1. Mn3VSe4 (space group Cmm2): r2SCAN+rVV10 mean Bader charge (Mn) 1.02 e, mean Bader charge (V) 1.10 e, mean Bader charge (Se) -1.04 e
2. AuCs2O2 (space group I4/mmm): r2SCAN+rVV10 mean Bader charge (Cs) 0.83 e, mean Bader charge (Au) 0.38 e, mean Bader charge (O) -1.02 e